Formula	Space group	Theory	ΔEf [eV atom⁻¹]
LaCoAl4	Pmma	r²SCAN	-0.50
Sr2MnPt3Ga4	P-4m2	r²SCAN	-0.79
CoRu2Ir9	P4/mmm	r²SCAN	-0.03
SrZn3Ti4O12	Im-3	r²SCAN	-2.81
KSr2NpBr8	P2/m	r2SCAN+rVV10	-2.13
VFeRuSi	F-43m	r²SCAN	-0.47
Ba3Ni2Sb4	C2/m	r2SCAN+rVV10	-0.77
HfTiPd2Sn2	Pm	r²SCAN	-0.70
Ho6Cu16Al7	Fm-3m	r²SCAN	-0.41
Ag2InSn	Amm2	r²SCAN	0.05
BaCaMgTe3	Cmcm	r2SCAN+rVV10	-1.67
Na2LiSc3Se6	C2/m	r²SCAN	-1.83
La4GaBiN	Cmcm	r2SCAN+rVV10	-1.02
HfZrTiAl	I-4m2	r²SCAN	-0.23
KNaCmTaO5	P4/nmm	r²SCAN	-2.92
La3Co2Cu4	C2/m	r²SCAN	-0.02